Calculated properties

Formula  System  Method  Remark  Quadrupole coupling C_Q of ¹⁷O [MHz]  Field-gradient asymmetry η
reduced-density amorphous InGaZnO4 (ρ = 5.24 g cm⁻³)  O atom (bonded to 1 In and 2 Ga; 2.97 Å from the defect) at an O vacancy holding two H (charge 0; as two H on metals; the missing O was bonded to 2 Ga and 1 Zn; nearest metals Ga at 1.9 Å, Zn at 2.1 Å, Ga at 2.2 Å, In at 3.4 Å and Ga at 3.7 Å)  DFT-r2SCAN  such values missed their lab check; a learned potential made the glass  3.10  0.37
amorphous 1:1:4 indium-gallium-zinc oxide  O atom (bonded to 1 In and 3 Zn at 1.94 to 2.20 Å) (the lower in coupling of 2 such), undefected host, quenched structure no. 1  DFT-r2SCAN  such values missed their lab check; a learned potential made the glass  -2.19  0.66